[r2SCAN] C4Ca3Mn in C2/m: net magnetic moment μ = 0.3 Bohr magnetons per atom
[MVS] Fe2ILiO6 in R3: net magnetic moment μ = 0.0 Bohr magnetons per atom
[optB88-vdW] TaVIr2O8 in Immm, +1% biaxial strain in the (001) plane, other dimensions held: net magnetic moment μ = 0.1 Bohr magnetons per atom
[PBEsol] LiNi in R-3m, on the lattice of MgNi: net magnetic moment μ = 0.1 Bohr magnetons per atom
[r2SCAN] Mn3Pt in R-3m: net magnetic moment μ = 2.7 Bohr magnetons per atom
[HISS] CaFeGe2Ru in I-4m2: net magnetic moment μ = 0.6 Bohr magnetons per atom
[WC] Co2GaGe in Fm-3m, +1.5% biaxial strain in the (001) plane: net magnetic moment μ = 0.3 Bohr magnetons per atom
[HSE06] Bi2ClO4Sm in P4/mmm: net magnetic moment μ = 0.6 Bohr magnetons per atom